Simulation summary

Formula, Space group, Case, Functional, Remark, Result
film of hexagonal NbAu2(10-10) on trigonal SiO2(10-10), -, -, r2SCAN+rVV10, -, minimum distance across the interface d_min 1.96 Å
SrGe deposited on Si(110), -, -, r2SCAN with HSE06 band edges, -, Ec − EF at the interface 0.539 eV; EF − Ev at the interface 0.580 eV
Pa-3 PtP2(100) on Im-3 IrP3(100), -, -, r2SCAN+rVV10 with HSE06 band edges, -, valence band offset Ev(PtP2) − Ev(IrP3) -1.16 eV; conduction band offset Ec(PtP2) − Ec(IrP3) -0.101 eV
hexagonal BN(0001) covered by orthorhombic InI(001), -, -, r2SCAN+rVV10 with HSE06 band edges, -, valence band offset Ev(InI) − Ev(BN) 1.92 eV; conduction band offset Ec(InI) − Ec(BN) -2.18 eV
rhombohedral RbErO2(10-14) covered by cubic TmNiSb(110), -, -, r2SCAN+rVV10 with HSE06 band edges, 4f levels left out, valence band offset Ev(TmNiSb) − Ev(RbErO2) 3.86 eV; conduction band offset Ec(TmNiSb) − Ec(RbErO2) -0.848 eV
PtSi3/amorphous HfO2, -, -, r2SCAN with HSE06 band edges, a learned potential made the glass; doubtful, EF − Ev at the interface 4.07 eV
film of cubic Ag(100) on tetragonal ZrSiSe(001), -, -, r2SCAN+rVV10, -, interfacial work of separation 0.918 J/m²; minimum distance across the interface d_min 2.64 Å; work function of Ag minus that of ZrSiSe -0.611 eV
film of cubic Al(100) on cubic KCl(100), -, -, r2SCAN+rVV10, -, minimum distance across the interface d_min 3.29 Å; interface dipole potential step ΔV 0.761 eV
P4/mmm Ba2Nb5O9(001) on I4/mmm K2MgH4(001), -, -, r2SCAN+rVV10 with HSE06 band edges, this method failed a lab check: a barrier's change between two metals on one substrate, Ec − EF at the interface 1.48 eV; EF − Ev at the interface 3.12 eV
Fm-3m Al(110) on I-42d AgGaS2(101), -, -, r2SCAN+rVV10, -, minimum distance across the interface d_min 2.29 Å; interface dipole potential step ΔV -0.551 eV
film of tetragonal Cu2HgGeS4(110) on monoclinic ScTaO4(110), -, -, r2SCAN+rVV10, -, interfacial work of separation 0.609 J/m²; minimum distance across the interface d_min 1.94 Å; interface dipole potential step ΔV 0.621 eV
film of cubic Ag(111) on rhombohedral RbLuO2(0001), -, -, r2SCAN+rVV10, -, minimum distance across the interface d_min 3.48 Å; interface dipole potential step ΔV 3.04 eV
LaOCl/SiH van der Waals heterostructure, -, -, r2SCAN+rVV10, -, interface binding energy 7.29 meV/Å^2; interlayer spacing 2.62 Å; potential step due to the interface dipole -0.0376 eV
Y2Ge, Cmcm, "partner: Mg(0001), face: (0 1 1)", r2SCAN+rVV10, -, work of adhesion to Mg(0001) (r2SCAN+rVV10) 1.58 J/m²; adhesion-to-cohesion ratio for contact with magnesium (0001) at the r²SCAN-rVV10 level 1.117; r2SCAN+rVV10 interfacial energy with Mg(0001) 0.32 J/m²
CaSi on BeTe(001), -, -, r2SCAN, -, interface energy per unit area -0.672 J/m²
Rh(001) on Pb-ended PbTiO3(100) (tetragonal perovskite structure), -, -, r2SCAN+rVV10 with HSE06 band edges, -, Ec − EF at the interface 1.45 eV